First-principles data

Formula  Space group  Method  Result
HfNb2Fe6Sn3  No. 71  r2SCAN  total magnetic moment per atom 0.00 μB/atom
Li4Rh2B  I4/mmm  r2SCAN  mass density 3.55 g/cc; energy relative to the most stable decomposition products 82 meV atom⁻¹; cohesive energy of the solid 3.56 eV/atom; electronic DOS g(E_F) 0.37 per eV per atom
Cu2FeF6  No. 14  r2SCAN+U  computed direct gap E_g^dir 0.62 eV
Sr2Zn2TiN4  No. 2  r2SCAN  computed direct gap E_g^dir 2.67 eV